[SnCl2(OH)2(H2O)2]⁰(aq) (octahedral, singlet) was studied in B3LYP-D4/C-PCM with no outer waters, where its minimum tin-to-chlorine bond distance equals 2.416 Å, its longest Sn–Cl bond distance equals 2.425 Å, its Sn–OH bond length equals 2.019 Å, its d_min(Sn–OH2) equals 2.281 Å and its Sn–H2O bond length (max) equals 2.287 Å.